| crystal | system | method | remark | bond dissociation energy at 0 K [eV] |
|---|---|---|---|---|
| gas-phase dissociation Hf(OMe)4(NHMe2) → Hf(OMe)3(NHMe2) + OCH3 | - | PBE0-D3(BJ)//ωB97X-D3(BJ) | not checked against measurements | 4.89 |
| the gas-phase dissociation MeSO3H → SO2(OH) + CH3 | parent molecule: methanesulfonic acid | CCSD(T)//ωB97X-D3(BJ) | not checked against measurements | 3.32 |
| the gas-phase dissociation SiH3(CH2tBu) → SiH2(CH2tBu) + H | - | CCSD(T)//ωB97X-D3(BJ) | not checked against measurements | 3.91 |
| gas-phase bond fission of ZrFCl3 yielding ZrFCl2 + Cl | - | B2GP-PLYP-D3(BJ)//ωB97X-D3(BJ) | not checked against measurements | 4.97 |
| gas-phase dissociation Zn(NMe2)2 → Zn(NMe2) + NMe2 | - | PBE0-D3(BJ)//ωB97X-D3(BJ) | not checked against measurements | 2.81 |
| gas-phase dissociation ZnH(OtBu) → ZnH + OtBu | - | CCSD(T)//ωB97X-D3(BJ) | not checked against measurements | 4.11 |
| gas-phase dissociation CH2C≡CH → C2H + CH2 | parent molecule: propargyl radical | CCSD(T)//ωB97X-D3(BJ) | not checked against measurements | 6.19 |
| gas-phase dissociation CuCl(thf) → Cu(thf) + Cl | thf: tetrahydrofuran | B2GP-PLYP-D3(BJ)//ωB97X-D3(BJ) | not checked against measurements | 4.88 |
| gas-phase dissociation Mo(O)EtCl → MoOCl + C2H5 | - | ωB97M-V//ωB97X-D3(BJ) | not checked against measurements; a ground state's spin is unsure | 2.66 |
| the gas-phase dissociation ZnCl(NEtMe) → Zn(NEtMe) + Cl | - | B2GP-PLYP-D3(BJ)//ωB97X-D3(BJ) | not checked against measurements | 4.57 |
| gas-phase dissociation W(NtBu)(NMe2) → W(NtBu) + NMe2 | - | PBE0-D3(BJ)//ωB97X-D3(BJ) | not checked against measurements; a ground state's spin is unsure | 3.56 |
| gas-phase dissociation NiCp → Ni + Cp | - | B2GP-PLYP-D3(BJ)//ωB97X-D3(BJ) | not checked against measurements | 2.89 |